Calculations on a Mg2SiO4(101) [Pnma]/Pb2ZrTiO6(110) [I4mm] [perovskite (100)] heterostructure with r²SCAN+rVV10 with HSE06 band edges yield a valence offset (film less substrate) of -1.41 eV.